Simulation summary

We ran HSE06+D3(BJ) on Au₂P₂SeS₃ [Cm, monoclinic] (remark: doubtful: it includes the strain energy of another functional's geometry) and found that its ΔH_mix relative to AuPS₂ (Pm) and AuPSe₂ (Pm) is 16.74 meV atom⁻¹. We ran optB88-vdW on Au₂P₂Se₃S [Cm, monoclinic] (remark: doubtful: the cell and its end members may not have kept one structure) and found that its ΔH_mix relative to AuPS₂ (Pm) and AuPSe₂ (Pm) is 15.58 meV atom⁻¹.